First-principles data

We ran r²SCAN with HSE06's shift on non-crystalline SiO₂-Al₂O₃-ZrO₂ (molar ratio 76.7:11.1:12.2) (remark: a learned potential made the glass) and found that its theoretical E_Tauc is 5.96 eV and its n(633 nm) is 1.563. We ran r2SCAN on non-crystalline HfO₂/GeO₂-doped ZrO₂ (11 mol% HfO₂ and 8 mol% GeO₂) (remark: a learned potential made the glass) and found that its ε(0) is 22.2. We ran r²SCAN+rVV10 on non-crystalline Sb₅₈Te₂₇Se₁₅ (remark: a learned potential made the glass) and found that its mass density is 5.841 g/cm^3, its modulus of elasticity in tension is 23.8 GPa, its mean coordination number is 2.74, its mean bond length is 2.846 Å and its formation energy E_f is 0.00773 eV/atom. We ran r2SCAN on amorphous Sn40In27Zr26W7 oxide (remark: a learned potential made the glass) and found that its ε(0) is 17.9. We ran r²SCAN+rVV10 on non-crystalline SnO₂-ZnO-SiO₂ (molar ratio 70:25:5) (remark: a learned potential made the glass) and found that its mass density is 6.109 g/cm^3, its modulus of elasticity in tension is 109 GPa, its average coordination number of the cations is 5.43, its mean bond length is 2.036 Å and its formation energy E_f is -1.77 eV/atom. We ran r²SCAN+rVV10 on non-crystalline La₂O₃-SiO₂-HfO₂ (molar ratio 47.1:29.4:23.5) (remark: a learned potential made the glass) and found that its mass density is 6.128 g/cm^3, its modulus of elasticity in tension is 78.1 GPa, its average coordination number of the cations is 6.22, its mean bond length is 2.318 Å and its formation energy E_f is -3.63 eV/atom. We ran r2SCAN on a-Fe₇₇B₁₃Nb₁₀ (remark: a learned potential made the glass) and found that its mass density is 7.630 g/cm^3, its mean coordination number is 12.2, its mean bond length is 2.557 Å and its formation energy E_f is 0.0677 eV/atom. When amorphous Si58B42 oxynitride with 36% N is calculated with r2SCAN (remark: a learned potential made the glass), the ε(0) is 4.73. We ran r2SCAN on non-crystalline Hf₀.₆₁Zr₀.₂₃Si₀.₁₆O₁.₇₄N₀.₁₇ (remark: a learned potential made the glass) and found that its ε(0) is 17.1. When non-crystalline As₄₉Se₄₃In₈ is calculated with r²SCAN with HSE06's shift (remark: a learned potential made the glass), the n(1550 nm) is 3.139. We ran r2SCAN on non-crystalline HfO₂-TiO₂-SiO₂ (molar ratio 56:23:21) (remark: a learned potential made the glass) and found that its ε(0) is 15.9. We ran r²SCAN with HSE06's shift on non-crystalline Te₅₃Si₃₅In₁₂ (remark: a learned potential made the glass; this method failed a lab check: Tauc gap, between like materials) and found that its theoretical E_Tauc is 1.06 eV. We ran r²SCAN+rVV10 on non-crystalline Te₆₆Ge₁₆As₉Si₉ (remark: a learned potential made the glass) and found that its mass density is 5.128 g/cm^3, its modulus of elasticity in tension is 20.4 GPa, its mean coordination number is 2.61, its mean bond length is 2.625 Å and its formation energy E_f is 0.0573 eV/atom. When non-crystalline Y₂O₃-SiO₂ (molar ratio 41.8:58.2) is calculated with r²SCAN with HSE06's shift (remark: a learned potential made the glass), the theoretical E_Tauc is 6.02 eV and the n(633 nm) is 1.811. When a-Co₇₂B₂₀Y₈ is calculated with r2SCAN (remark: a learned potential made the glass), the mass density is 7.659 g/cm^3, the mean coordination number is 11.8, the mean bond length is 2.483 Å and the formation energy E_f is -0.0120 eV/atom. When a-Fe₇₃Ga₁₅P₁₂ is calculated with r2SCAN (remark: a learned potential made the glass), the mass density is 7.356 g/cm^3, the mean coordination number is 12.0, the mean bond length is 2.588 Å and the formation energy E_f is -0.0635 eV/atom. When non-crystalline HfO₂-Al₂O₃-La₂O₃-ZrO₂ (molar ratio 54.5:16.2:13.6:15.6) is calculated with r2SCAN (remark: a learned potential made the glass), the ε(0) is 17.7. When non-crystalline Al₂O₃-Nb₂O₅ (molar ratio 65:35) is calculated with r²SCAN+rVV10 (remark: a learned potential made the glass), the mass density is 3.942 g/cm^3, the modulus of elasticity in tension is 124 GPa, the average coordination number of the cations is 5.09, the mean bond length is 1.884 Å and the formation energy E_f is -3.06 eV/atom. We ran r²SCAN+rVV10 on non-crystalline S₄₆Te₃₄Si₂₀ (remark: a learned potential made the glass) and found that its mass density is 3.406 g/cm^3, its modulus of elasticity in tension is 14.6 GPa, its mean coordination number is 2.45, its mean bond length is 2.336 Å and its formation energy E_f is -0.330 eV/atom. When non-crystalline Si₀.₆₁B₀.₃₉O₁.₂₅N₀.₃₇ is calculated with r²SCAN with HSE06's shift (remark: a learned potential made the glass), the theoretical E_Tauc is 5.45 eV and the n(633 nm) is 1.565. When amorphous Zr69Sr18Ti13 oxide is calculated with r²SCAN with HSE06's shift (remark: a learned potential made the glass), the theoretical E_Tauc is 4.87 eV and the n(633 nm) is 2.111. We ran r2SCAN on non-crystalline Al₂O₃-Sc₂O₃-HfO₂ (molar ratio 48.3:24.1:27.6) (remark: a learned potential made the glass) and found that its ε(0) is 13.0. When non-crystalline Ta₂O₅-Y₂O₃-ZrO₂ (molar ratio 47.9:23.1:29.1) is calculated with r2SCAN (remark: a learned potential made the glass), the ε(0) is 19.9. When non-crystalline Te₅₈Ge₂₄Sb₁₈ is calculated with r2SCAN (remark: a learned potential made the glass), the ε(0) is 36.4.